| Crystal | Space group | System | Functional | Remark | Equilibrium activation energy for diffusion by the vacancy mechanism, relative to its most stable site [eV] |
|---|---|---|---|---|---|
| Hf | #194 | W in solid solution | optB86b-vdW on r²SCAN geometries | the same calculation in r2SCAN missed its lab check on differences between solutes | 3.02 |
| Ir | #225 | Al in solid solution | DFT (r2SCAN) | this method missed its lab check on differences between solutes | 4.10 |
| Rh | #225 | Ni in solid solution | PBEsol on r²SCAN geometries | the same calculation in r2SCAN missed its lab check on differences between solutes | 3.92 |
| W | #229 | Mo in solid solution | optB86b-vdW on r²SCAN geometries | the same calculation in r2SCAN missed its lab check on differences between solutes | 4.96 |
| Re | #194 | Co in solid solution | optB86b-vdW on r²SCAN geometries | the same calculation in r2SCAN missed its lab check on differences between solutes | 5.22 |
| Mo | #229 | Cu in solid solution | DFT (r2SCAN) | this method missed its lab check on differences between solutes | 4.22 |
| Ta | Im-3m | dissolved Ru | RPBE on r²SCAN geometries | the same calculation in r2SCAN missed its lab check on differences between solutes | 4.46 |
| Zr | #194 | Cu in solid solution | optB86b-vdW on r²SCAN geometries | the same calculation in r2SCAN missed its lab check on differences between solutes | 2.91 |